First-principles data

The band of the bend of SiH bonded to two Cl and Ge (the higher in wavenumber of 2 such; one mode per cell) at the reacting site after the step SiH2Cl2(g) → SiHCl2* + H* (at neighbouring atoms of two dimers in one row (bare Ge and bare Ge)) on bare silicon (001) surface with a 2×1 reconstruction (2.4 nm² surface cell) was studied in DFT (PBEsol) (remark: not checked against measurements; the product may have lower forms; rough, from few k-points), where its total in-plane IR intensity per cell (both components added) equals 64 km/mol.